Ca1 O6 Pb2 Ru1 [R3, No. 146], R3-type order, 71% pairs of dissimilar atoms by hybrid DFT (HSE06) (remark: doubtful: it includes the strain energy of another functional's geometry) -> energy relative to the R-3 order with 57% unlike pairs 39.16 meV/atom
Cd1 La2 Ni1 O6 [R3̄, No. 148], R3̄-type order, 50% pairs of dissimilar atoms by DFT (PBEsol) -> energy relative to the R-3 order with 57% unlike pairs 63.76 meV/atom